First-principles data

crystal; space group; system; theory; result
Zr3WSe8; R-3m, rhombohedral; -; r2SCAN+rVV10; average volume per atom 24.7 Å^3/atom
RbLiSe; P4/nmm, tetragonal; uniaxial [100] strain of -2.4%; PET-OMat-S+D3(BJ) (machine-learned potential); "E_strained − E_unstrained 1.975 meV per atom; longitudinal stress in uniaxial tension (+) or compression (−) -1.028 GPa"
AgAuIn8; C222, orthorhombic; -; MACE-MPA-0 (machine-learned potential); minimum optical phonon frequency ω_min at the Γ point (imaginary modes negative) 29.25 cm^-1
Sc2TaNbO8; Pnc2, orthorhombic; P = 16 GPa; hybrid DFT (HSE06); calculated band-gap energy 4.60 eV
CoPd2Pt4; R3m; -; DFT (PBEsol); magnetic moment per atom 0.40 μ_B/atom
Y5NiSe4; I4/m, tetragonal; (001) in-plane biaxial strain of +1.6%; DFT (r2SCAN); "density of electronic states g(E) within roughly 0.2 eV on either side of the Fermi level 0.710 states/eV per atom; E_strained − E_unstrained 6.051 meV per atom; average in-plane normal stress (+ tensile, − compressive) 2.354 GPa"
HoFe3Cu2; P6/mmm, hexagonal; -; PBEsol+DMFT; "long-time d-shell moment in the paramagnet (maximum over sites) 1.492 μ_B; largest unscreened (instantaneous) d-shell local moment 2.229 μ_B; quasiparticle mass enhancement factor m*/mb 3.167"
Ag2GeSiTe4; Fmm2, orthorhombic; uniaxial [001] strain of -1%; DFT (r2SCAN); "E_strained − E_unstrained 0.272 meV per atom; longitudinal stress in uniaxial tension (+) or compression (−) -0.255 GPa"
KInS2; Pna21, orthorhombic; -; PET-OMat-S (machine-learned potential); compression modulus 21 GPa
HfPd; P4/nmm, tetragonal; (110) in-plane biaxial strain of -1.5%; r2SCAN+rVV10; "density of electronic states g(E) within roughly 0.2 eV on either side of the Fermi level 0.750 states/eV per atom; average band velocity magnitude at EF 2.883 10⁵ m/s"
Ti6NbAl5; Cmmm; +1.6% biaxial strain in the (010) plane; rMS-RPBEl; density of electronic states g(E) within roughly 0.4 eV on either side of the Fermi level 0.829 states/eV per atom
CaZrN2O8; P-3; -; DFT (PBEsol); enthalpy of formation -1.39 eV per atom